Simulation summary

When monoclinic (P21/c) HfO2 with Ca on 3.12% of the cation sites and compensating vacancies on 1.56% of the O sites (clamped to the polar phase's (111) plane at 0% biaxial strain, in its own lowest orientation, one quasi-random Hf31CaO63 cell) is calculated with r2SCAN+rVV10 (remark: not checked against measurements; the monoclinic phase is strongly distorted), the mean static permittivity (at fixed strain) is 25.6, the static permittivity normal to the film (at fixed strain, with its long axis at about 55° to the film's normal, its twofold axis at about 55° to the film's normal and the normal within its acute angle) is 20.2, the mean optical permittivity is 4.50, the lowest principal static permittivity (at fixed strain) is 15.2, the middle principal static permittivity (at fixed strain) is 21.9 and the highest principal static permittivity (at fixed strain) is 39.5.

When the gas-phase dissociation Htfac → CH3C(O)CHC(CF2)OH + F (parent molecule: trifluoroacetylacetone (enol)) is calculated with PBE0-D3(BJ)//ωB97X-D3(BJ) (remark: not checked against measurements), the bond dissociation energy at 0 K is 4.69 eV.

When the Σ33 (554)[1-10] symmetric tilt grain boundary in bcc W is calculated with PBEsol + Landauer transport (remark: the same calculation in r2SCAN missed its lab check), the specific resistance is 1.44 fΩ m², the mean electron reflection probability is 57.2 % and the Landauer conductance per area is 0.3974 ×10¹⁵ S/m².

When an O vacancy near the interface of Al2O3 on 4H-SiC(0001) (3.1 Å into the amorphous Al2O3 from interface 2, the C face, (000-1), of 4H-SiC against Al2O3, at a site bonded to 3 Al) is calculated with r2SCAN (remark: one site in one model; a lower structure may be missing; the same calculation in HSE06 missed its lab check), the transition level above valence band of 4H-SiC (+2/+1) is 0.54 eV.

We ran r2SCAN on W on Al's site in RuAl (Pm-3m) (remark: not checked against measurements) and found that its formation energy relative to that of W's most stable site (extreme Ru-rich limit, where a native defect costs no energy) is 0.00 eV, its formation energy relative to that of W's most stable site (extreme Al-rich limit, where a native defect costs no energy) is 0.00 eV and its formation energy relative to that of W's most stable site (chemical potentials midway between their two extremes) is 0.00 eV.

When the ligand transfer F* + HCl → Cl* + HF, which hands Cl to a top Si atom (originally bonded to 3 O and 1 F) on amorphous SiO2 with 4.1 F per nm² (1.45 nm² cell) is calculated with transition-state theory on RPBE//r2SCAN+rVV10 (remark: r2SCAN+rVV10 missed its lab check on barriers; one patch of a glass that a learned potential made), the log10 of the rate of crossing the barrier in s⁻¹ (from the gas at 1 Torr, per free site, 150 °C) is -19.4, the log10 of the rate of crossing the barrier in s⁻¹ (from the gas at 1 Torr, per free site, 250 °C) is -15.2 and the log10 of the rate of crossing the barrier in s⁻¹ (from the gas at 1 Torr, per free site, 350 °C) is -12.3.

We ran PBE0-D3(BJ)//ωB97X-D3(BJ) on the gas-phase dissociative ionization e⁻ + Al(iPr) → Al + iPr⁺ + 2 e⁻ (remark: not checked against measurements) and found that its thermochemical threshold energy at 0 K is 9.79 eV.

When an O atom (bonded to 3 In and 1 Ga at 1.95 to 2.40 Å) in a-InGaO (In:Ga = 2:1) (defect-free, quenched sample 1) is calculated with r2SCAN with semicore states (remark: such values missed their lab check; a learned potential made the glass; the sign means little, as η is near 1), the quadrupole coupling C_Q of ¹⁷O is -2.79 MHz.

When one Ne atom in a-TiO2 (at one cell's bottleneck, in a ring of 5 Ti and 5 O atoms, centred 1.79 Å from the nearest atom of the undisturbed glass, closest contact Ne to O 2.18 Å) is calculated with r2SCAN+rVV10 (remark: a learned potential made the glass), the length of the hop over the barrier is 5.8 Å, the largest net move of an atom of the glass in the hop over the barrier is 0.3 Å, the barrier of that single hop from its shallower side (at coarser settings) is 0.50 eV and the barrier of that single hop from its deeper side (at coarser settings) is 1.11 eV.

When the SiI2CH2CHCH2* → CH2CHCH2* + SiI2* step on the Si-terminated IrSi(011) surface, indexed with b < a < c is calculated with optB88-vdW//rev-vdW-DF2 (remark: the same calculation in rev-vdW-DF2 missed its lab check), the activation barrier from the adsorbed reactant is 1.35 eV.

We ran r2SCAN+rVV10 on wurtzite AlN with Sr on 25% of the cation sites and Hf on 25% of the cation sites (stress-free, one quasi-random Al24Sr12Hf12N48 cell) and found that its density is 5.756 g/cm³, its effective polar phonon frequency (perpendicular to c) is 461 cm-1 and its effective polar phonon frequency (along c) is 400 cm-1.

We ran r2SCAN+rVV10 on MoO2Cl2 on an unpassivated Si0.5Ge0.5(100) film surface, buckled dimers, primitive (2×2) reconstruction (coverage 0.82 per nm², reacted: split into MoO2Cl (on Ge and Si) and Cl (on Si), 1 Mo-Cl bond opened) (remark: this method missed its lab check; one random arrangement of the alloy; other products may be lower) and found that its reactive adsorption energy from the gas (negative if exothermic) is -3.03 eV.